When orthorhombic BaCoSi2 [Cmcm, #63] is calculated with r²SCAN, the net moment is 0.00 μB per atom. We ran r²SCAN on LaNiSb2 [P4/nmm] and found that its net moment is 0.00 μB per atom. We ran HSEsol on trigonal GaGeO3 [P-31m, #162] and found that its net moment is 0.00 μB per atom. We ran OFR2 on rhombohedral Co4GaGe3 [R3, #146] (remark: the magnetic order is undecided) and found that its net moment is 0.16 μB per atom. We ran r2SCAN+D4 on ScTe2S [Cmcm] and found that its net moment is 0.00 μB per atom. We ran r²SCAN on monoclinic Co4GeMn4Si3 [Pm, #6] and found that its net moment is 1.33 μB per atom. We ran HSE06 on CaBi2Se4 [P2/m] and found that its net moment is 0.00 μB per atom. We ran r²SCAN on full-Heusler GaNbNi2 and found that its net moment is 0.00 μB per atom.